PBEsol+D3 gives a (100)-oriented surface of Cu$_2$InGaSe$_2$Te$_2$ [C2, #5] (8.8 Å thick film) an electron affinity of 3.71 eV.
DFT-r2SCAN gives a neutral missing Au atom (VAu) in LaHfAu$_2$Ga$_2$ [Amm2, #38] (24-atom supercell, elemental reference states) a formation enthalpy of 2.17 eV.
DFT-r2SCAN gives a (110)-oriented surface of Mo$_5$Pt$_4$ [I4/mmm, #139] (17.7 Å thick film) an electronic density of states near the Fermi level (within about 0.2 eV) of 0.865 states/eV per atom.
DFT-r2SCAN predicts that the (110) surface of TiNbVIr [F-43m] (6.5 Å film) has a γ$_{surf}$ of 2.61 J m⁻².
PET-MAD-S 1.6 (machine-learned potential) gives a (101)-oriented surface of NaPoSe$_2$ [I4$_1$/amd, #141] (16.0 Å thick film) a γ$_{surf}$ of 0.21 J m⁻².
DFT-r2SCAN gives Au substituting for Al in Pt3Al [I4/mcm] (1 in 8) an electronic density of states near the Fermi level (within about 0.4 eV) of 0.648 states/eV per atom.
DFT-PBEsol gives ZrSnO$_4$ [I4$_1$/a, #88] a mean atomic volume of 11.4 A^3/atom.
DFT-PBEsol predicts that Ir$_3$Cu [P4/mmm, #123] has a C33 of 386.3 GPa, a C44 of 192.2 GPa and a ν$_{VRH}$ of 0.270.
HSEsol gives neutral Ti on the Ga site (TiGa) in Ti$_2$Ni$_2$Ga [P4/mbm, #127] (30-atom simulation cell) an electronic density of states near the Fermi level (within about 0.4 eV) of 0.523 states/eV per atom.
AM05 predicts that Li$_2$Ga$_2$SeTe$_3$ [C2, #5] has an electron effective mass m* of 0.24 m₀.
DFT-PBEsol predicts that Cu substituting for Pd in LaPdGa2Al4 [P4/mmm] (1 in 4) has a ΔE$_{sub}$ of 1.73 eV.
HSE06+D3(BJ) gives a neutral Sn-on-S antisite in SnGeSSe3 [C2/m] (24-atom cell, from the pure elements) (remark: doubtful: it includes the strain energy of another functional's geometry) a formation enthalpy of 1.30 eV.
DFT-PBEsol gives SrMg$_2$Zn$_2$In$_2$ [R$\bar{3}$m, #166] (remark: without LO-TO splitting) a maximum zone-center phonon frequency (no LO-TO splitting) of 215 1/cm.
HSE12s predicts that Ce substituting for Ti in ε-Ti2N [P42/mnm] (25% Ce) has an electronic density of states near the Fermi level (within about 0.4 eV) of 0.540 states/eV per atom.
DFT-r2SCAN gives Y$_3$Cu$_2$Pd$_2$Ga$_4$ [Cm, #8] a mean atomic volume of 18.4 A^3/atom.
PET-OMat-S (machine-learned potential) gives Ni$_6$In$_2$SnSb [P$\bar{6}$m2, #187] a mean atomic volume of 15.8 A^3/atom.